Simulation summary

At the ωB97M-V//r2SCAN+rVV10 level, GeH4 adsorbed on Si(100)-(2×1), with one OH and one H on each dimer, and every OH on the same side of the row (coverage 0.85 per nm², intact) (remark: not checked against measurements) shows an energy of adsorption, negative when adsorption is favorable of -0.30 eV.
At the rev-vdW-DF2//r2SCAN+rVV10 level, GaEt3 adsorbed on hydroxylated monoclinic HfO2(-111), with 2.3 terminal OH and 2.3 bridging OH per nm² (molecularly adsorbed at 0.76 per nm²) (remark: not checked against measurements) shows an energy of adsorption, negative when adsorption is favorable of -1.24 eV.
According to HSE06-D3//r2SCAN+rVV10, CH3F adsorbed on β-Si3N4(0001) with 6.0 NH2 and 6.0 NH per nm² (coverage 0.67 per nm², intact) (remark: not checked against measurements) has an energy of adsorption, negative when adsorption is favorable of -0.25 eV.
At the HSE06-D3//r2SCAN+rVV10 level, atomic O adsorbed on amorphous SiO2 with 4.1 Si-CH3 per nm² (coverage 0.69 per nm²) (remark: not checked against measurements; one small patch, and a learned potential made the glass; at best metastable, as a reacted form is lower in r2SCAN+rVV10; a bond of the surface opens) shows an energy of adsorption, negative when adsorption is favorable of -1.53 eV and an Ead referenced to 0.5 O2 of 1.18 eV.
According to r2SCAN+rVV10, SF6 on (1×1)-H/Ru(0001), H at fcc sites (molecularly adsorbed at 0.99 per nm²) (remark: not checked against measurements) has an energy of adsorption, negative when adsorption is favorable of -0.27 eV.
According to rev-vdW-DF2//r2SCAN+rVV10, H2O adsorbed on the clean α-Al2O3(0001) surface (molecularly adsorbed at 0.73 per nm²) has an energy of adsorption, negative when adsorption is favorable of -1.27 eV.
According to r2SCAN+rVV10//rev-vdW-DF2, MoF6 on CH3-precovered Mo(110) (5.3 CH3/nm²) (supercell area of 1.12 nm²) (remark: the same calculation in rev-vdW-DF2 missed its lab check on clean surfaces) has an Ead (negative = bound) of -3.20 eV.
At the rev-vdW-DF2//r2SCAN+rVV10 level, adsorbed SiHCl3 on the Si0.5Ge0.5(100)-2×1 surface with singly H-terminated dimers (one H per dimer atom) (molecularly adsorbed at 0.82 per nm²) (remark: not checked against measurements; one random arrangement of the alloy) shows an energy of adsorption, negative when adsorption is favorable of -0.31 eV.